First-principles data

glassy InGaZnO4, Zn atom (neighbours O at 1.88, 1.89 and 1.94 Å; nearest metal Zn at 2.84 Å; 2.19 Å from the defect) at an O vacancy (charge +2; the missing O was bonded to 2 In and 2 Zn; nearest metals Zn at 2.2 Å, In at 2.4 Å, In at 2.4 Å, Ga at 3.0 Å and Zn at 3.5 Å) | HSE06 on r2SCAN geometries (remark: such values missed their lab check; a learned potential made the glass; includes a lasting rearrangement of the glass) | ⁶⁷Zn quadrupole coupling C_Q (eQV_zz/h): 51.5 MHz | electric-field-gradient (EFG) asymmetry η: 0.06